Calculated properties

Crystal  Symmetry  Case  Functional  Result
orthorhombic NiAg3  #47  -  PBEsol+DMFT  largest lasting moment of a d shell in the paramagnet 0.430 μB; largest instantaneous moment of a d shell 0.992 μB; mass enhancement of the quasiparticles 2.212
Li8Po3Te  Pm-3m  -  r2SCAN  volume 24.6 Å³/atom
tetragonal scandium monotelluride (ScTe)  #129  -  PBEsol  density of states within about 0.2 eV of the Fermi level 0.629 states/eV per atom; mean Fermi velocity 4.110 10⁵ m/s; Drude plasma energy (mean over directions) 3.643 eV; Drude plasma energy (in the basal plane) 4.231 eV; Drude plasma energy (along c) 2.007 eV; resistivity times mean free path, ρλ (mean over directions) 17.21 10⁻¹⁶ Ω m²
monoclinic SrCaBi2F10  #5  -  HSE06  calculated band gap 6.05 eV
tetragonal Ca4AsSbO  #107  -0.8% biaxial strain in the (100) plane  GW (G0W0 from PBE)  calculated smallest direct gap 2.419 eV
monoclinic BaCaH2O2At2  #8  -  HSE06  mean distance from Ca to its 3 nearest neighbours 2.353 Å; mean distance from Ba to its 3 nearest neighbours 2.622 Å
YTeBr  Pmmn  +1% biaxial strain in the (001) plane  r2SCAN+D3(BJ)  energy relative to the unstrained cell 1.901 meV/atom; mean in-plane stress, positive in tension 0.862 GPa
trigonal In4Ga2N3As3  #156  -  HSE06  calculated band gap 0.00 eV